Simulation summary

compound; space group; functional; splitting between the top valence band and the next same-spin band [eV]
trigonal KCdRuCl6; P312; r²SCAN+rVV10; 0.02
Sr6La3Cu3Ti3O20; Cm; r²SCAN; 0.10
rhombohedral K2La2IrO7; R-3c; r²SCAN; 0.00
orthorhombic Ca2AgUS5; Cmc21; r²SCAN; 0.06
Na2NiVS4; P-1; r²SCAN; 0.30
NaMnBr2Cl; Cmcm; r²SCAN+U+rVV10; 0.00
Tl2UGeS4; P2/m; r²SCAN+rVV10; 0.39
NH4NaMnP2O7·3H2O; Cc; r²SCAN+U; 0.13
monoclinic PbNi2F9; C2; r²SCAN+U; 0.13
monoclinic Li3YU2Te6; C2/m; r²SCAN+rVV10; 0.00
trigonal CaEu3Nb2O9; P-3m1; r²SCAN; 0.00
rhombohedral CaRu(BO3)2; R-3; r²SCAN; 0.58
orthorhombic BaCuCmTe3; Cmcm; r²SCAN+rVV10; 0.00
V4O5F7; P21; r²SCAN+U; 0.00
K2Np3SnS8; R3m; r²SCAN+rVV10; 0.04
Ca2FeWO6; P1; r²SCAN+U; 1.21
monoclinic Cs3CaF7; Cm; r²SCAN; 0.00
triclinic FeP2O7; P-1; r²SCAN+U; 0.15
orthorhombic CoCl2·H2O; Pna21; r²SCAN+U+rVV10; 0.09
monoclinic K3USn2Te6; C2/m; r²SCAN+rVV10; 0.08
tetragonal Rb2BaNp2S7; I4/mmm; r²SCAN+rVV10; 0.44
Mg6ZnCoO8; P4/mmm; r²SCAN+U; 0.18
monoclinic Tl3Mg2NpSe6; C2/m; r²SCAN+rVV10; 0.07
ZnFeAlO4; Imma; r²SCAN+U; 0.11
monoclinic CoRhTiSe4; Cm; r²SCAN; 0.25
Li3Fe(BO3)2; P-1; r²SCAN+U; 0.00
monoclinic CeFe2Cl8; C2/m; r²SCAN+U+rVV10; 0.12
monoclinic Rb2MnI4; P21/m; r²SCAN+U+rVV10; 0.00
monoclinic Zn2MnO3; Cc; r²SCAN+U; 0.00
ErCrTeO6; P-31c; r²SCAN+U; 0.00
rhombohedral Fr2RbAmF6; R-3m; r²SCAN; 0.00
orthorhombic Ba4MnRuO8; Cmmm; r²SCAN+U; 0.62